Calculations on the reaction P-O + HBr → P-Br + H-O of one molecule with one P-O bond in borophosphosilicate glass (Si₂₈B₆P₄O₇₅, B:P:Si = 3:2:14) (at one 1.58 Å bond picked for a low transition state and for a low product, with the attacked P bonded to 4 O, and the leaving O to 1 P and 1 Si at an angle of 137° to the bond, in the product) with r2SCAN+rVV10 (remark: the glass is a bond-switching model) yield a leaving-group distance d(P–O_lg) at the attacked P of 3.13 Å, a distance between the attacked P and the Br of the molecule of 2.18 Å, a r(Br_mol···H_transferred) of 4.56 Å and a distance d(O–H) between the leaving and transferred atoms of 0.98 Å.
With optB88-vdW//rev-vdW-DF2, we obtain for the reaction N(CH3)2* → CH3NCH2* + H* on Al-terminated Al3Ti(110) precovered with 11.4 C per nm² (1.4 nm² cell) (remark: the same calculation in rev-vdW-DF2 missed its lab check on clean surfaces' barriers; the surface itself rearranges; the barrier may be too high, as the path starts above the reactants' lowest state; may include a further rebuilding of the surface) a reverse barrier height, E_b,rev, from products at infinite separation on the surface of 0.85 eV.
Calculations on the band of the Ge-O stretch of OH bonded to Ge (one mode per cell) at the reacting site before the step Ge-O-H* + HfCl4 → Ge-O-HfCl3* + HCl (earlier: GeCl4 binds at O-H and loses Cl as HCl, then H2O replaces the grafted group's Cl with OH, releasing HCl (three times)) on SiO₂(101) (α-cristobalite, 4.9 single silanols/nm²) (1.6 nm² cell) with r2SCAN+rVV10 yield a ⟨d⟩ of the stretching bonds of 1.759 Å and a longitudinal Cartesian force constant between the bonded atoms of 22.2 eV/Å².
With PBEsol on HSE06 geometries, we obtain for F_O-Ga_Mg in MgO (charge +1, spin 1/2, about C4v symmetry, nucleus: F with 5 Mg at 1.95 to 2.21 Å, part of the defect, 2.55 Å from the atom with the most spin) (remark: this charge is never the stable one) a net unpaired spin inside the atomic Voronoi polyhedron of 0.083 electrons.
With r2SCAN+rVV10, we obtain for the etch step (*Ge)GeF3 + HF(g) + NH3(g) → *GeH + GeF4(g) + NH3(g) (HF breaking the last Ge-Ge back bond, with NH3 as the proton's relay; once the site has reacted with 2 HF) on Ge(111) with a monolayer of H (one on each outermost Ge atom) (1.25 nm² cell) (remark: the saddle covers only a later part of the step) a Ge-F distance at the transition state (a bond that the reaction forms) of 1.70 Å, a N-H distance at the transition state (a bond that the reaction forms) of 1.02 Å, a Ge-H distance at the transition state (a bond that the reaction forms) of 1.80 Å, a scissile F–H bond length in the transition structure of 2.26 Å, a scissile N–H bond length in the transition structure of 1.34 Å and a scissile Ge–Ge bond length in the transition-state geometry of 6.14 Å.
With r2SCAN+rVV10, we obtain for the ligand transfer F* + CF3COOH → CF3COO* + HF, which hands CF3COO to a top Li atom (originally bonded to 5 F) on (100) facet of LiF (1.18 nm² cell) a ZPE correction to the adsorption energy before reaction of 0.03 eV.
Calculations on an In atom (bonded to 6 O; 3.91 Å from the defect) at an O vacancy (charge +2; the missing O was bonded to 2 Ga and 1 Zn; nearest metals Ga at 1.8 Å, Zn at 1.9 Å, Ga at 2.7 Å, Ga at 2.7 Å and Ga at 3.4 Å) in amorphous 2:1:1 indium-gallium-zinc oxide with DFT (r2SCAN) (remark: not checked against measurements; a learned potential made the glass; without the cell's charged background, about 0.2 eV higher per unit of positive charge; with the core hole its sign may differ) yield an initial-state contribution to the In 1s binding energy shift from the average over In atoms in the defect-free film of -0.14 eV and a defect-induced initial-state shift in the In 1s binding energy of the same atom of 0.34 eV.
Calculations on the reactant complex of the gas-phase protolysis ScCp2Cl + CH3OH → Sc(CH3O)Cp2 + HCl (singlet) with ωB97X-D3(BJ) yield a r(H–Cl) for the bond made in the reaction of 2.32 Å and a MBO of the H–Cl bond that forms in the reaction of 0.07.
Calculations on the CHC(C)CH(O)CC* fragmentation step giving CHC(C)CHO* + C2* on an Ir(100) slab with rev-vdW-DF2 yield a C–C distance at the transition state (breaking bond) of 2.17 Å, a transition-state imaginary-mode wavenumber with immobile slab atoms, sign dropped of 220 cm-1, a net QTAIM charge on the adsorbate in the transition state of -1.29 e and a ZPE(TS) − ZPE(reactant state) of -0.03 eV.
With r2SCAN+rVV10, we obtain for the band of the Ga-O stretch of OH bonded to two Ga (mixed with the In-O stretch of OH bonded to Ga and In; the lower in wavenumber of 2 such; one mode per cell) at the reacting site after the step O-GaMe2* + H2O → O-GaMe(OH)* + CH4 (earlier: GaMe3 binds at O-H and loses Me as CH4) on a-InGaZnO₄ surface at a coverage of 6.9 OH/nm² (1.2 nm² cell) (remark: not checked against measurements; one small patch, and a learned potential made the glass; the product may have lower forms; less sure, as it couples to atoms that were held) an out-of-plane IR intensity per cell of 0.0 km/mol.
With DFT (r2SCAN), we obtain for wurtzite AlN with Li on 8.33% of the cation sites and Ta on 8.33% of the cation sites (stress-free, one quasi-random Al40Li4Ta4N48 cell, uniform polarization reversal through the layered hexagonal structure) (remark: the same calculation in r2SCAN+rVV10 missed its lab check; real films switch at far lower fields) an intrinsic E_c from the steepest slope of the path (forward) of 13.9 MV/cm and an intrinsic E_c from the steepest slope of the path (backward) of 14.9 MV/cm.
Calculations on the band of the antisymmetric Hf-O stretch of O bonded to three Hf (mixed with the symmetric Hf-O stretch of OH bonded to two Hf; the 3rd highest in wavenumber of 3 such; one mode per cell) at the reacting site after the step O-H* + HfCl4 → O-HfCl3* + HCl on hydroxylated monoclinic HfO2(001), with 7.6 bridging OH per nm² (1.1 nm² cell) with r2SCAN+rVV10 (remark: not checked against measurements; the product may have lower forms; less sure, as it couples to atoms that were held) yield an out-of-plane IR intensity per cell of 1.2 km/mol.
With r2SCAN ΔSCF on r2SCAN+rVV10 geometries, we obtain for a surface Zr atom (bonded to 6 O, and to N of the adsorbate; 1.6 Å below the adsorbate-free surface's top heavy atom) beside intact adsorbed NF3 on hydroxylated m-ZrO₂(1̄11) slab with 4.5 bridge-bonded OH per nm² of surface (coverage 0.75 per nm²) (remark: its lab check passed, but had no case like this; at best metastable, as a reacted form is lower; less sure for a transition metal in a compound) a Zr 3d5/2 CLS relative to the substrate component of -0.23 eV, an initial-state contribution to the substrate-referenced zirconium 3d5/2 binding-energy shift of -0.35 eV and a final-state relaxation term in BE(Zr 3d5/2) − BE(substrate Zr 3d5/2) of 0.12 eV.
With r2SCAN+rVV10, we obtain for one CO2 molecule in a-SiCN:H with 39 at.% H (modeled as Si₃₆N₂₂C₂₈H₅₄) (at one cell's bottleneck, in a ring of 14 Si, 8 C and 6 N atoms, centred 1.98 Å from the nearest atom of the undisturbed glass, closest contact O to H 2.27 Å) (remark: not checked against measurements; the glass is a bond-switching model; for the intact gas, which may also react with the glass) an E_a for permeation (highest transition state on the easiest route through the glass vs. the free gas) of 0.18 eV, an overall diffusion barrier along the optimal minimum-energy path (MEP) through the glass, referenced to the lowest-energy site of 0.66 eV and a ΔE_ZPE for the barrier to permeation of 0.03 eV.
Calculations on polar orthorhombic ZrO₂ (space group Pca2_1) with 6.25% of the cations replaced by Al and 3.12% of the anions replaced by H (stress-free, one quasi-random Zr30Al2O62H2 cell, uniform polarization reversal through the tetragonal structure) with DFT (PBEsol) (remark: the same calculation in r2SCAN+rVV10 missed its lab check; real films switch at far lower fields) yield an intrinsic E_c from the steepest slope of the path (forward) of 8.5 MV/cm and an intrinsic E_c from the steepest slope of the path (backward) of 5.4 MV/cm.
Calculations on the point defect Fᵢ in ZrB₂ [#191] (under 1 bar each of HF and H2, if no compound forms) with DFT (r2SCAN) (remark: not checked against measurements) yield a log10 of the fluorine solubility (atoms per host atom) at 100 °C of -78.6, a log10 of the fluorine solubility (atoms per host atom) at 400 °C of -45.9 and a log10 of the fluorine solubility (atoms per host atom) at 800 °C of -30.7.
Calculations on the gas-phase abstraction Ru(acac)3 + H → Ru(CH3C(O)CHC(CH2)O)(acac)2 + H2 (acac: acetylacetonate) with r2SCAN-D4//ωB97X-D3(BJ) (remark: the same calculation in ωB97M-V missed its lab check on transition metals' reaction enthalpies) yield an enthalpy of reaction at 298 K of -71.7 kJ/mol.
Calculations on Sc_Si-Si_C in 4H-SiC (4H polytype, charge +1, on the Si site with 4 C at 1.88 to 1.89 Å and the C site with 4 Si at 1.88 to 1.90 Å, atom: Sc with 3 C at 2.13 to 2.17 Å and 1 Si at 2.58 Å, part of the defect) with HSE06 ΔSCF on r2SCAN geometries (remark: such values missed their lab check, which had only other elements) yield a Sc 2p core-level binding energy shift relative to substitutional Sc on the Si site in charge state -1 of 1.61 eV.
Calculations on Be_Ga-Fe_Ga in GaN (charge 0, spin 3, about C1 symmetry, nucleus: Fe with 4 N at 1.96 to 1.98 Å, part of the defect and with the most spin) with r2SCAN on HSE06 geometries (remark: transition-metal guests' couplings missed their lab check; a state with opposed spins is lower; not HSE06's ground state; the orbital term is left out, and may be large) yield a ⁵⁷Fe Fermi contact coupling of -9.05 MHz and a ⁵⁷Fe dipolar hyperfine parameter A_dip (A∥ = A_iso + 2A_dip) of -0.04 MHz.
Calculations on F trapped at a vacancy of Al in Ti₂AlC [#194] (F next to 3 Ti) with DFT (r2SCAN) (remark: not checked against measurements) yield a binding energy of interstitial fluorine to the vacancy excluding ZPE (positive for attraction) of 1.79 eV and an E_bind(F_i–vacancy) incl. ZPE (attraction positive) of 1.77 eV.
With PBE0-D3(BJ)//ωB97X-D3(BJ), we obtain for the reactant complex of the gas-phase ligand exchange Ti(N(CH3)2)4 + AlI3 → Ti(N(CH3)2)3I + Al(N(CH3)2)I2 (singlet) (remark: not checked against measurements) a 298 K enthalpy referenced to the isolated reactants of -177.1 kJ/mol.
With LDA on r2SCAN+rVV10 geometries, we obtain for a shorted metal-ferroelectric-metal structure of Pca2_1 HfO₂(111) with Ru(0001) as top and bottom electrodes (6 cation planes thick, hcp Ru strained to fit the film, abrupt single-domain model, polarization counted from cubic fluorite, with 1 O removed for each outermost cation at its top interface, polarized away from the top interface) (remark: not checked against measurements) a change in conduction band offset at the top electrode relative to the stoichiometric interface of -0.21 eV.
With ωB97M-V//ωB97X-D3(BJ), we obtain for the gas-phase dissociation LaH(NMe2)2⁺ → La(NMe2)2⁺ + H (remark: not checked against measurements) an energy change on dissociation at 0 K of 0.66 eV.
Calculations on a regular Hf-O bond near the interface of monoclinic HfO₂(001) on amorphous SiO₂ (0.1 Å into the monoclinic HfO2 from interface 2, total charge 0, reaction: among the atoms of Hf-O + H2, a step that breaks Si-O and H-H and forms Si-H, Si-O and O-H) with r2SCAN+rVV10 (remark: one path at one site in one model; a more direct path may be much lower; not checked against measurements) yield an apparent reaction barrier measured from the isolated neutral site and gaseous H₂ of 2.11 eV.
With HISS + one-dimensional multiphonon theory with HSE06 coupling, we obtain for the point defect Tc_Ti in tetragonal SrTiO₃ [#140] (net spin 2 μB at charge +1 and 3 μB at charge 0) (remark: depends on the cell's size; may include a distortion of the host itself; from an extrapolated curve; such values missed their lab check badly, and real capture can be far faster) a hole trapping cross-section at room temperature, direct multiphonon mechanism, trap charge 0 before capture of 4.3e-17 cm².
With DFT (r2SCAN), we obtain for interstitial In in cubic Y2O3 [Ia-3] (in the lowest form on its migration path) (remark: not checked against measurements) a relaxation volume at charge +3, Fermi level at the top of the valence band of 11.4 Å3 and a relaxation volume of the defect with charge +3, electron chemical potential at the CBM of 24.5 Å3.
Calculations on hydrogen interstitial (H_i) in a-In-Hf-Zn-O with In:Hf:Zn = 3:1:2 (mean over samples, Fermi level at the conduction band minimum, against ½H2) with DFT (r2SCAN) (remark: a learned potential made the glass; the activation energy is too high, to judge by measurements on In-Ga-Zn oxides) yield a sum of the lowest formation energy and the long-range migration barrier, charge +1 of 0.29 eV.
With optB88-vdW//rev-vdW-DF2, we obtain for the reaction Rh(EtCp)(CO)2* → Rh(EtCp)(CO)* + CO* on Rh(111) precovered with 1.3 (EtCp) per nm² (1.57 nm² cell) (remark: the same calculation in rev-vdW-DF2 missed its lab check on clean surfaces' barriers; the clean surface's value is doubtful) a ΔE_a,app (covered − clean), with gas-phase reference states of -0.13 eV.
Calculations on the wet-etch step in which aqueous OH⁻ breaks the Si(OH)-Si bond at a Si(111)-like corner of the H-capped Si10 cage (3 further explicit waters, etchant at 1 mol/L, associative path) with ωB97M-V/C-PCM//B3LYP-D4 (remark: this method missed its lab check) yield a Gibbs free energy of association of the separated reactants into the reactant complex at 25 °C of -20.7 kJ/mol, a Gibbs free energy of the first transition state (Si-O bond formation and H transfer) relative to the separated reactants at 25 °C of 36.9 kJ/mol, a ΔG_IM relative to the sum of the isolated reactants (adduct intermediate, T = 25 °C) of 0.9 kJ/mol, a ΔG(separated reactants → TS2) at 25 °C (H transfer with Si–Si bond breaking) of 23.7 kJ/mol and a Gibbs energy ΔG of the post-reactive complex relative to the reactants at infinite separation (25 °C) of -82.7 kJ/mol.
Calculations on an H atom (of a hydroxyl; nearest O at 0.975 and 1.87 Å; its O has Zn at 1.94 Å (which has 4 O), Zn at 2.05 Å (6 O)) at interstitial H (charge -1; as a hydroxyl; nearest metals Zn at 2.2 Å, Zn at 2.5 Å, Ga at 2.7 Å, Ga at 2.8 Å and Ga at 3.0 Å) in amorphous Ga-Zn mixed oxide with a molar Ga-to-Zn ratio of 1:1 with LAK on r2SCAN geometries (remark: such values missed their lab check, which had only other elements; a learned potential made the glass; metals trap two of the electrons) yield a nuclear quadrupole coupling constant C_Q of ²H of 0.267 MHz and an asymmetry parameter η of the electric field gradient tensor of 0.03.
Calculations on an O vacancy (charge +2; 3.3 Å into the amorphous HfO2 from the interface; nearest its centre are O at 2.2 Å, O at 2.3 Å and O at 2.4 Å) in a stack of amorphous HfO₂ on an amorphous InGaZnO₄ substrate with PBEsol on HSE06 geometries (remark: atoms' shifts narrowly missed their lab check; one small model of the interface) yield a defect-induced initial-state ΔE_B(O 1s) for one atom at a distance of 3.4 Å from the defect center of 0.29 eV, a defect-induced initial-state ΔE_B(Hf 4f) for one atom at a distance of 3.6 Å from the defect center of 0.23 eV and a defect-induced initial-state ΔE_B(Hf 4f) for one atom at a distance of 3.7 Å from the defect center of 0.25 eV.
With r2SCAN with semicore states, we obtain for an O atom (bonded to 3 In and 1 Zn at 1.89 to 2.25 Å) in amorphous 10:1:1 indium-gallium-zinc oxide (defect-free, quenched sample 6) (remark: such values missed their lab check; a learned potential made the glass) a ¹⁷O quadrupole coupling constant (C_Q) of -1.32 MHz.